First-principles data

DFT-r2SCAN gives Ti<sub>4</sub>Th<sub>3</sub>La<sub>5</sub>N<sub>14</sub> (No. 99) a ρ of 7.59 g/cm^3, an energy above the convex hull of competing phases of 35 meV per atom, an energy of cohesion of 6.52 eV/atom and a DOS(E<sub>F</sub>) of 0.08 per eV per atom.